[rVV10] TaS2 (R-3m), W substituting for Ta, 1 in 8: energy of substitution = 1.66 eV
[r²SCAN+SOC] ZrCuGe (Pnma), Hf substituting for Zr, 1 in 8 (remark: doubtful: it includes the strain energy of another functional's geometry): energy of substitution = 0.34 eV
[HSE06] Ba3Pd7Ag2 (C2/m), In substituting for Ag, 1 in 6: energy of substitution = -0.76 eV
[SG4] magnesium lanthanum iridium silicide (MgLa2Ir4Si3) (C222, no. 21), point defect Au(Ir) (site 2 of 3), substitution level 1/12 (remark: doubtful: it includes the strain energy of another functional's geometry): energy of substitution = 1.46 eV